DFT results

1. clean GaN(10$\bar{1}$0) surface, surface Ga atom (bonded to 3 N, and to O of the adsorbate; 0.1 Å below the adsorbate-free surface's top heavy atom; one of 5 alike) beside reacted W(CO)6 (split into C6O5W (on Ga and N) and O (on Ga)), adsorbed at an areal density of 1.01/nm²: HSE06 ΔSCF on r2SCAN+rVV10 geometries (remark: its lab check passed, but had no case like this; its calibration, in a metal, may not carry over; other products may be lower) BE(Ga 2p3/2) relative to E$_{vac}$ of the surface prior to adsorption (single-line experimental calibration) 1122.06 eV
2. bulk GaP (F-43m) in which Ge substitutes for 6.25% of the P (N_Ge = 1.5×10²¹ cm⁻³), regularly spaced neutral dopants, constrained to the pristine r2SCAN cell, no SO coupling: r²SCAN (remark: the same calculation in HSE06 missed its lab check) optical hole mass with E$_{F}$ shifted rigidly in the undoped host bands to give the same hole count 0.483 m_e, unscreened plasma frequency ħω_p (rigid-band model of the undoped host, same hole density) 2.10 eV
3. interstitial H in amorphous In2O3 (in cells of 150 atoms), 150-atom model no. 3: HSE06 (relaxed in HSE06) + transition-state theory with r2SCAN prefactors (remark: a learned potential made the glass; the activation energy is too high, to judge by measurements on In-Ga-Zn oxides) activation energy E$_{a}$ for diffusion of the defect with charge +1 between 100 and 400 °C 1.12 eV, Arrhenius pre-exponential of the diffusivity as log10(D$_{0}$ in cm²/s), q = +1, T = 100–400 °C -2.3
4. a-GeSe, reaction Ge-Se + NH3 → Ge-NH2 + H-Se of one molecule with one Ge-Se bond, a single typical 2.4 Å bond between the attacked Ge (bound to 4 Se) and the leaving Se (bound to 2 Ge, bond angle 98°): r2SCAN+rVV10 (remark: this method missed its lab check on reaction energies; a learned potential made the glass) reaction energy relative to the gas-phase molecule and the pristine glass (negative = exothermic) 1.25 eV
5. 4H-SiC(0001) with a monolayer of H (one on each outermost Si atom), etch step (*C)3Si• + SF6(g) → (*C)3SiF + SF5(g) (the dangling bond taking F from SF6), computational cell spanning 0.98 nm² in the surface plane: transition-state theory on HSE06-D3(BJ)//r2SCAN+rVV10 (remark: this method missed its lab check on barriers; on the hexagonally stacked one of this polytype's two terraces; semilocal DFT tends to lower or remove radicals' barriers) log10(r/s⁻¹) for barrier crossing per vacant site from the gas at 1 Torr and 25 °C 0.3, log10(r/s⁻¹) for barrier crossing per vacant site from the gas at 1 Torr and 250 °C 1.7, log10(r/s⁻¹) for barrier crossing per vacant site from the gas at 1 Torr and 600 °C 2.7, common logarithm of the rate coefficient in s⁻¹ for crossing the barrier from the adsorbed state at 25 °C 8.3, common logarithm of the rate coefficient in s⁻¹ for crossing the barrier from the adsorbed state at 250 °C 10.5
6. gas-phase protolysis Rh(MeCp)(chd) + CH$_{3}$CH$_{2}$OH → Rh(CH$_{3}$CH$_{2}$O)(chd) + MeCpH, MeCpH: 1-methylcyclopentadiene, chd: 1,3-cyclohexadiene: transition-state theory with Eckart tunneling on PBE0-D3(BJ)//ωB97X-D3(BJ) (remark: the same calculation in ωB97M-V missed its lab check on rates) log10 rate constant (cm3 molecule-1 s-1, 100 °C, high-P limit) -32.7, log10 rate constant (cm3 molecule-1 s-1, 200 °C, high-P limit) -28.8, log10 rate constant (cm3 molecule-1 s-1, 300 °C, high-P limit) -26.4, log10 rate constant (cm3 molecule-1 s-1, 400 °C, high-P limit) -24.7
7. monoclinic hafnium oxide, tungsten in an interstitial position (W$_\text{i}$), spin magnetic moments of 0 and 1 μB in charge states +4 and +3, respectively: DD-r2SCAN (remark: the spin is unsure; an unsure charge correction) E(4+/3+) - E$_{VBM}$ 2.74 eV, E$_{CBM}$ - E(4+/3+) 3.84 eV
8. P on Si's site with added H near the interface of HfSiO4 on Si(001), 3.2 Å into the Si from interface 1, the upper (001) face of Si against HfSiO4: r²SCAN (remark: one site in one model; shallow levels aren't counted; its depth differs with its charge) preferred charge state for a Fermi level at the Si valence-band edge 2 e, stable charge state at the Si CBM 0.00 e
9. gaseous RuH(CH2CHCH2)2Cl: ωB97X-D3(BJ) (remark: a species has a lower, rearranged form) dipole moment 5.14 D
10. single adatom of Co on Cu(100) with one quarter of its top-layer sites taken by W: RPBE (remark: not checked against measurements; the adatom is metastable, as it's lower once it enters or rearranges the surface; the adatom is partly embedded, or the surface buckles under it; the added element's arrangement is assumed) lowest-barrier direction's hop activation energy 0.483 eV, adatom–substrate atom exchange barrier 0.601 eV
11. three-Ga-backed As dangling-bond trap near the HfO$_{2}$-on-GaAs(110) interface, 1.2 Å into the GaAs from interface 2, the lower (110) face of GaAs against HfO2, total charge 0, reaction: As• + H2 → As-H + H: r2SCAN+rVV10 (remark: one path at one site in one model; not checked against measurements) reaction energy referenced to isolated reactants, with the products fully separated 1.64 eV
12. interstitial H near the orthorhombic Hf$_{0.5}$Zr$_{0.5}$O$_{2}$(100)/amorphous Al$_{2}$O$_{3}$ interface, on the a-Al$_{2}$O$_{3}$ side, 1.4 Å from interface 1, bonds: 1 O at charge +1, 1 Hf and 1 Zr at charge -1: TASK (remark: one site in one model; a metastable level in HSE06; the H stays a proton, with its electrons on the stack's own atoms; its depth differs with its charge; the same calculation in HSE06 missed its lab check) Fermi energy, from the orthorhombic Hf$_{0.5}$Zr$_{0.5}$O$_{2}$ VBM, at which charge states +1 and 0 are equally stable 4.96 eV, Fermi energy, from the orthorhombic Hf$_{0.5}$Zr$_{0.5}$O$_{2}$ VBM, at which charge states 0 and -1 are equally stable 2.44 eV